r2SCAN+rVV10 predicts that cubic Fr₂AgAmCl₆ [Fm3̄m, cubic] has a shortest Am–Cl bond length of 2.69 Å, a shortest Ag–Cl bond length of 2.70 Å and a shortest Fr–Cl bond length of 3.81 Å.

r2SCAN+U gives tetragonal Ba₂Nd₂Cu₂Ti₂O₁₁ [P4/mmm, tetragonal] (remark: 4f levels left out) a calculated bandgap energy of 1.18 eV.

r2SCAN+U shifted to the HSE06 gap gives trigonal CaCeInCl₆ [P3̄1c, trigonal] an energy at which direct absorption first reaches 1 per micrometre of 5.29 eV, a calculated absorption threshold measured from the band-gap energy of 0.89 eV, an energy at which direct absorption first reaches 10 per micrometre of 6.65 eV, a coefficient of direct absorption for 589 nm light of 0.00 per μm and an ideal solar cell efficiency for a 0.5 μm thick absorber with direct absorption only of 0.0 %.

DFT-r2SCAN predicts that Bi(SO3)F [P21/m] has a m*_DOS (electrons) of 2.0 m_e, a 300 K effective density of conduction-band states NC of 7.3e+19 per cm³, an E_CB2 − E_CB1 of 0.06 eV, a mh* of 2.2 m_e, a density of states effective mass of holes of 4.5 m_e and an effective density of states in the valence band at 300 K of 2.4e+20 per cm³.

DFT-r2SCAN gives Ba12IrAu6 [R-3] a ΔHf of -0.56 eV/atom.

DFT-r2SCAN predicts that La2Ag3Al [Fmmm] has a La 5d PDOS per atom integrated over occupied states of 2.3, a barycentre of the filled part of the La 5d band referenced to the Fermi energy of -1.99 eV, a La 4f PDOS per atom integrated over occupied states of 0.2, a barycentre of the filled part of the La 4f band referenced to the Fermi energy of -1.55 eV, an Ag 4d PDOS per atom integrated over occupied states of 9.7 and a barycentre of the filled part of the Ag 4d band referenced to the Fermi energy of -5.08 eV.

DFT-r2SCAN predicts that orthorhombic Mg₄BiSbN [Cmcm, orthorhombic] has an average Bader volume per Mg atom of 6.2 Å^3, an average Bader volume per Bi atom of 46.9 Å^3, an average Bader volume per Sb atom of 46.6 Å^3 and an average Bader volume per N atom of 20.5 Å^3.

r2SCAN+rVV10 gives Fr2InAmI6 [Fm-3m] a total DOS at the Fermi energy calculated with SOC of 0.54 per eV per atom.